{"compound": "amorphous HfO2 with 6.7 OH/nm²", "system": "reaction O-H* + ZrCp(NMe2)3 → O-Zr(C5H5)(NMe2)2* + HNMe2 (ZrCp(NMe2)3 = (cyclopentadienyl)tris(dimethylamido)zirconium) at a full inhibitor layer of (dimethylamino)trimethylsilane (bound by SiMe3(NMe2) + H* → SiC3H9* + C2H7N; 2.5 per nm²), 1.19 nm² periodic slab model", "method": "rev-vdW-DF2//r²SCAN+rVV10", "remark": "not checked against measurements; a surface atom is drawn up, over an unknown barrier; one patch of a glass that a learned potential made", "reaction energy (from the separated reactants to the adsorbed products) [eV]": 0.58}